Simulation summary

formula  case  theory  result
TS1 of the acid hydrolysis, with H3O⁺ in aqueous solution, of the Si-O bond linking SiF3 and OSi(OH)3 in a SiO2 cluster model  2 further explicit waters, etchant at 1 mol/L, associative path; at this point: Si-O forms  B3LYP-D4/C-PCM  Si–O distance to the leaving group 1.607 Å; magnitude of the imaginary wavenumber 168 cm-1; Si-O distance (forming bond) 2.206 Å; angle between the forming bond and the leaving-group bond 84 °
second intermediate in the aqueous cleavage of the Si-O bond of Si(OSi(OH)3)F2-OSi(OH)3 (a cluster model of SiO2) by acid hydrolysis with H3O⁺  3 further explicit waters, etchant at 1 mol/L, associative path; at this point: adduct  B3LYP-D4/C-PCM  Si–O distance to the leaving group 1.832 Å
second intermediate in the cleavage of the Si–O bond of the SiO2 cluster model Si(OH)2F-OSiH3 by HF2⁻ in aqueous solution  4 further explicit waters, etchant at 1 mol/L, associative path; at this point: adduct  B3LYP-D4/C-PCM  Si–O distance to the leaving group 1.972 Å
fourth transition state in the aqueous cleavage of the Si-O bond of Si(OH)F2-OSi(OH)3 (a cluster model of SiO2) by HO2⁻ (keeping its O-O bond)  3 further explicit waters, etchant at 1 mol/L, associative path; at this point: Si-O breaks  B3LYP-D4/C-PCM  Si–O distance to the leaving group 2.364 Å; magnitude of the imaginary wavenumber 82 cm-1
first intermediate along the pathway for aqueous Si–O cleavage by H3PO4 in SiO2 modeled as the Si(OH)3-OSi(OH)3 cluster  1 further explicit water, etchant at 1 mol/L, associative path; at this point: adduct  B3LYP-D4/C-PCM  Si–O distance to the leaving group 1.636 Å
first transition state in the aqueous cleavage of the Si-O bond of SiF3-OAl(OH)2(H2O) (a cluster model of a silicate of Al) by H3PO4  3 further explicit waters, etchant at 1 mol/L, associative path; at this point: Si-O forms and H transfer  B3LYP-D4/C-PCM  Si–O distance to the leaving group 1.561 Å; magnitude of the imaginary wavenumber 41 cm-1; Si-O distance (forming bond) 2.378 Å; angle between the forming bond and the leaving-group bond 87 °
second transition state in the aqueous cleavage of the Si-O bond of SiF-O at a corner of the prism Si6O9, on the edge between its two triangles, whose other corners bear H (a cluster model of SiO2) by HF with H3O⁺  3 further explicit waters, etchant at 1 mol/L, its parts already together, associative path; at this point: Si-O breaks and H transfer  B3LYP-D4/C-PCM  Si–O distance to the leaving group 2.156 Å; magnitude of the imaginary wavenumber 95 cm-1
the first transition state in the aqueous cleavage of the Si-O bond of Si(OH)F2-OH by water (helped by H3PO4)  3 further explicit waters, etchant at 1 mol/L, associative path; at this point: Si-O forms  B3LYP-D4/C-PCM  Si–O distance to the leaving group 1.625 Å; magnitude of the imaginary wavenumber 142 cm-1; Si-O distance (forming bond) 2.223 Å; angle between the forming bond and the leaving-group bond 87 °
intermediate in the aqueous cleavage of the Si-O bond of Si(CH3)3-OH (a cluster model of a low-k organosilicate) by water (helped by H3PO4)  3 further explicit waters, etchant at 1 mol/L, associative path; at this point: adduct  B3LYP-D4/C-PCM  Si–O distance to the leaving group 2.114 Å
fourth transition state in the aqueous cleavage of the Si-O bond of SiF3-OZr(OH)3 (a cluster model of a silicate of Zr) by water  3 further explicit waters, in pure water, associative path; at this point: H transfer  B3LYP-D4/C-PCM  Si–O distance to the leaving group 1.842 Å; magnitude of the imaginary wavenumber 539 cm-1
second transition state in the aqueous cleavage of the Si-O bond of Si(OH)2F-OH by water (helped by H3PO4)  3 further explicit waters, etchant at 1 mol/L, associative path; at this point: 2 H transfers  B3LYP-D4/C-PCM  Si–O distance to the leaving group 1.697 Å; magnitude of the imaginary wavenumber 385 cm-1
second TS in the Si-O bond-breaking reaction of the SiO2 model cluster SiF3-OSi(OH)3 with HF2⁻(aq)  4 further explicit waters, etchant at 1 mol/L, associative path; at this point: Si-F forms and H transfer  B3LYP-D4/C-PCM  Si–O distance to the leaving group 1.683 Å; magnitude of the imaginary wavenumber 118 cm-1; Si-F distance (forming bond) 2.584 Å; angle between the forming bond and the leaving-group bond 80 °
second transition state in the aqueous cleavage of the Si-O bond of Si(OH)3-OAs(OH)2 (a cluster model of arsenic-doped oxide) by H2F3⁻  3 further explicit waters, etchant at 1 mol/L, associative path; at this point: H transfer  B3LYP-D4/C-PCM  Si–O distance to the leaving group 1.820 Å; magnitude of the imaginary wavenumber 659 cm-1
the second transition state in the aqueous cleavage of the Si-O bond of Si(OSiH3)F2-OSiH3 (a cluster model of SiO2) by OH⁻  6 further explicit waters, etchant at 1 mol/L, associative path; at this point: Si-O forms  B3LYP-D4/C-PCM  Si–O distance to the leaving group 1.726 Å; magnitude of the imaginary wavenumber 65 cm-1; Si-O distance (forming bond) 2.593 Å; angle between the forming bond and the leaving-group bond 83 °
first transition state in the aqueous cleavage of the Si-O bond of Si(OH)3-OAl(OH)2(H2O) (a cluster model of a silicate of Al) by H3PO4  3 further explicit waters, etchant at 1 mol/L, associative path; at this point: Si-O forms and H transfer  B3LYP-D4/C-PCM  Si–O distance to the leaving group 1.678 Å; magnitude of the imaginary wavenumber 854 cm-1; Si-O distance (forming bond) 1.873 Å; angle between the forming bond and the leaving-group bond 90 °
fourth TS on the aqueous pathway for HF2⁻-induced Si–O bond cleavage in the SiF3–OSiH3 cluster representing SiO2  2 further explicit waters, etchant at 1 mol/L, associative path; at this point: Si-O breaks  B3LYP-D4/C-PCM  Si–O distance to the leaving group 3.165 Å; magnitude of the imaginary wavenumber 61 cm-1
second transition state in the aqueous cleavage of the Si-O bond of Si(CH2CH2CF3)(CH3)2-OSiH3 (a cluster model of a silylated oxide or low-k film) by F⁻  3 further explicit waters, etchant at 1 mol/L, associative path; at this point: Si-O breaks  B3LYP-D4/C-PCM  Si–O distance to the leaving group 2.308 Å; magnitude of the imaginary wavenumber 97 cm-1
first transition state in the aqueous cleavage of the Si-O bond of Si(CH3)(OH)2-OSiH3 (a cluster model of a low-k organosilicate) by F⁻  no further explicit waters, etchant at 1 mol/L, associative path; at this point: Si-F forms  B3LYP-D4/C-PCM  Si–O distance to the leaving group 1.681 Å; magnitude of the imaginary wavenumber 165 cm-1; Si-F distance (forming bond) 2.314 Å; angle between the forming bond and the leaving-group bond 173 °
first transition state in the aqueous cleavage of the Si-O bond of Si(NH2)3-OSiH3 (a cluster model of silicon oxynitride) by two HF  3 further explicit waters, etchant at 1 mol/L, its parts already together, associative path; at this point: Si-F forms and H transfer  B3LYP-D4/C-PCM  Si–O distance to the leaving group 1.622 Å; magnitude of the imaginary wavenumber 57 cm-1; Si-F distance (forming bond) 2.635 Å; angle between the forming bond and the leaving-group bond 79 °
second intermediate in the cleavage of the Si–O bond of the SiO2 cluster model SiF3-OSi(OH)3 by HF2⁻ in aqueous solution  6 further explicit waters, etchant at 1 mol/L, associative path; at this point: adduct  B3LYP-D4/C-PCM  Si–O distance to the leaving group 1.722 Å
first intermediate in the aqueous cleavage of the Si-O bond of Si(CH3)F2-OSiH3 (a cluster model of a low-k organosilicate) by HF2⁻  3 further explicit waters, etchant at 1 mol/L, associative path; at this point: adduct  B3LYP-D4/C-PCM  Si–O distance to the leaving group 1.684 Å
first transition state in the aqueous cleavage of the Si-O bond of Si(OH)3-OSi(NH2)3 (a cluster model of silicon oxynitride) by HF2⁻  3 further explicit waters, etchant at 1 mol/L, associative path; at this point: Si-F forms  B3LYP-D4/C-PCM  Si–O distance to the leaving group 1.629 Å; magnitude of the imaginary wavenumber 192 cm-1; Si-F distance (forming bond) 2.247 Å; angle between the forming bond and the leaving-group bond 84 °
product complex (PC) for the ligand exchange Si(CH3)2(OCH3)2(g) + Al(CH3)3(g) → Si(CH3)3(OCH3)(g) + Al(CH3O)(CH3)2(g)  in the singlet electronic state  ωB97X-D3(BJ)  d(Si–O) for the bond broken by the reaction 3.16 Å; MBO(Si–O) for the bond broken during the reaction 0.03; d(Al–C) for the bond broken by the reaction 3.84 Å; MBO(Al–C) for the bond broken during the reaction 0.00; r(Si–C) for the bond made in the reaction 1.85 Å; bond order (Mayer) of the Si–C bond formed on going from reactants to products 1.20
transition state in the aqueous cleavage of the Si-O bond of SiH(CH3)2-OSiH3 (a cluster model of a silylated oxide or low-k film) by H3PO4  3 further explicit waters, etchant at 1 mol/L, direct path with no adduct; at this point: Si-O forms, Si-O breaks and 2 H transfers  B3LYP-D4/C-PCM  Si–O distance to the leaving group 1.886 Å; magnitude of the imaginary wavenumber 495 cm-1; Si-O distance (forming bond) 2.077 Å; angle between the forming bond and the leaving-group bond 169 °